formula & space group & system & theory & remark & Br–Mg nearest-neighbour bond length for charge 0 [angstrom] & Δr(Br) from the lattice site, q = 0 [angstrom] \\
\hline
ordered Mg$_{0.75}$Cd$_{0.25}$Te & P$\bar{4}$3m & $\mathrm{Br_{Te}}$, an ordered alloy & r2SCAN+rVV10 & this charge state isn't settled & 2.69 & 0.69 \\